First-principles data

Task: estimate the TASK result for interstitial C near the interface of SiO2 on the polar faces of 4H-SiC (model 3) (1.9 Å into the 4H-SiC from interface 1, the Si face, (0001), of 4H-SiC against SiO2, bonded to 1 C + 2 Si at charge +2, bonded to 4 Si at charge -2) (remark: one site in one model; the defect moves or rebonds away from this site; its depth differs with its charge; the same calculation in HSE06 missed its lab check).
Answer: effective electron correlation energy, U_eff, of the defect in charge state +1 0.32 eV, effective electron correlation energy, U_eff, of the defect in charge state 0 1.00 eV and effective electron correlation energy, U_eff, of the defect in charge state -1 0.91 eV

Task: estimate the r2SCAN+rVV10 result for one Kr atom in HfAl2O5 glass (at one cell's bottleneck, in a ring of 4 Al, 1 Hf and 5 O atoms, centred 1 Å from the nearest atom of the undisturbed glass, closest contact Kr to O 2.55 Å, at the transition state) (remark: a learned potential made the glass; bonds of the glass change; one of the path's saddles is unconfirmed, so the barrier may be too low; a lower path may be missing).
Answer: Bader charge on Kr -0.04 e, maximum atomic displacement of the glass 1.61 Å and strain energy stored in the glass 3.66 eV

Q: What does HISS give for O interstitial near the interface of SiO2 and Si0.5Ge0.5(001) strained to Si (on the a-SiO2 side, 0.3 Å from interface 1, bonds to Si: 2 at charge 0, 2 at charge -2) (remark: one site in one model; shallow levels aren't counted)?
A: The q (E_VBM ≤ E_F ≤ E_CBM, Si0.5Ge0.5) is 0.00 e.

Task: estimate the r2SCAN-D4//ωB97X-D3(BJ) result for the gas-phase ligand exchange TaBr5 + TiCl4 → TaBr4Cl + TiBrCl3 (remark: not checked against measurements).
Answer: heat of reaction ΔH at 298 K -4.4 kJ mol⁻¹

Task: estimate the BEEF-vdW on rev-vdW-DF2 geometries result for an ordered monolayer of the alcohol C18H38O (R-OH → RO* + ½ H2, R = octadecyl) on clean iridium (111) surface (5.24 molecules/nm², 1 per cell) (remark: not checked against measurements; a thicker slab probably binds a little more strongly).
Answer: SAM formation energy per molecule vs the unfunctionalized surface and gas-phase precursor (negative if exothermic) -1.14 eV

Q: What does HSE06 give for an Sb-for-Si substitution at a Si dangling bond with three N back-bonds near the interface of Si3N4 on polar GaN surfaces (a-Si3N4/GaN(000-1) N-face, interface 2, 5.1 Å into the a-Si3N4) (remark: one site in one model; one charge is only metastable; this method missed its lab check)?
A: The thermodynamic charge transition level ε(-1/-2) referenced to the GaN valence band maximum is 3.33 eV.

Q: What does r2SCAN+rVV10//rev-vdW-DF2 give for the step 1,3-cyclohexadiene* → cyclo[CH2CHCHCHCHCH]* + H* on Mo(110) bearing a precoverage of 3.6 PF3 per nm² (1.12 nm² cell, chd: 1,3-cyclohexadiene) (remark: the same calculation in rev-vdW-DF2 missed its lab check on clean surfaces' barriers)?
A: The activation energy from the adsorbed reactant is 0.15 eV and the E_TS(covered) − E_TS(clean), both relative to the gas phase is -0.09 eV.

Task: estimate the HISS result for Li on Al's site in α-Al2O3 (R-3c) (net spin 2 μB at charge +2 and 1 μB at charge +1).
Answer: mass-weighted displacement ΔQ between charge states +2 and +1 1.64 amu^½ Å and ΔR_max between charge states +2 and +1 0.17 Å

Task: estimate the rev-vdW-DF2//r2SCAN+rVV10 result for the reaction N-GaMe2* + NH2 → N-GaMe(NH2)* + Me (ligand's substitution by a radical; following N-H* + GaMe3 → N-GaMe2* + CH4; the grafted Ga is bonded to one N and one NH2 of the surface) on GaN (10-10) surface, NH2:Ga = 1:1 and H:N = 1:1 in the top layer, NH2 on Ga and H on N (in-plane supercell area 0.99 nm²) (remark: not checked against measurements).
Answer: precursor-state adsorption energy before reaction (negative = bound) -0.18 eV, energy of the separated products relative to the separated reactants -0.85 eV, E_rxn with the gaseous product still adsorbed, relative to the separated reactants -1.06 eV and ΔE_des of the gaseous product 0.21 eV

Q: What does HSE06-D3(BJ) on r2SCAN+rVV10 geometries give for the ZrSSe/PtSe2 heterobilayer (ZrSSe on top, ordered S-Zr-Se from the bottom) at the midpoint between the AbC AbC and AbC BcA stackings (sites labeled bottom to top, uppercase for anions and lowercase for cations, strained to the same lattice parameter) (remark: not checked against measurements; sensitive to the layer spacing, which this method didn't relax)?
A: The ΔE relative to AbC AbC stacking is 47.44 meV per unit cell.

Q: What does HSE06 give for interstitial Si near the interface of SiO2 on Si3N4 (2.3 Å into the amorphous Si3N4 from interface 1, bonded to 2 N at charge +2, bonded to 1 N + 3 Si at charge -2) (remark: one site in one model; shallow levels aren't counted; includes a wider rearrangement of the stack; its rebonding leaves an atom further out short of a bond; the defect moves or rebonds away from this site)?
A: The stable charge state q at E_F = E_V (amorphous Si3N4) is 2 e and the q at E_F = E_CBM of amorphous Si3N4 is -2 e.

Q: What does HSE06-D3(BJ)//r2SCAN+rVV10 with a ωB97M-V cluster correction give for the etch step (*Ge)GeF3 + Br(g) → *Ge• + GeBrF3(g) (Br• breaking the last Ge-Ge back bond; once the site has reacted with 2 F2) on Ge(110), with one F on each top Ge atom (1.36 nm² cell) (remark: not checked against measurements; without the halogen atom's spin-orbit coupling)?
A: The adsorption energy of the unreacted molecule (negative = exothermic) is -0.16 eV.